N solute at the CSL-matched Ir(111)‖Ti(0001) interface, most stable interstitial site, one solute atom per 1.02 nm², matched at 16:13 surface cells, rotated by 13.9°, Ti strained by 2.7% and 2.7% by DFT (r2SCAN) (remark: not checked against measurements; an idealized interface, with no sites tried inside the Ti; the interface's composition is only metastable; a lower structure may exist) → solute segregation energy, referenced to an interstitial site in bulk Ir (negative values favour segregation) -5.04 eV
C solute at the Ir(111)∥bcc-Ta(110) CSL interface, most stable interstitial site, one solute atom per 0.77 nm², matched at 6:5 surface cells, rotated by 19.5°, Ta strained by 0.8% and -1.3% by DFT (r2SCAN) (remark: not checked against measurements; an idealized interface, with no sites tried inside the Ta) → solute segregation energy, referenced to an interstitial site in bulk Ir (negative values favour segregation) -2.68 eV
interfacial N in the Ir(111)/Si₃N₄(0001) coincidence interface (beta polymorph of Si₃N₄), one solute atom per 1.60 nm², matched at 25:3 surface cells, rotated by 30°, Si3N4 strained by 3.2% and 3.2% by RPBE (remark: not checked against measurements; an idealized interface, with no sites tried inside the Si3N4) → lowest segregation energy, referenced to an interstitial site in bulk Ir (negative values favour segregation) -2.26 eV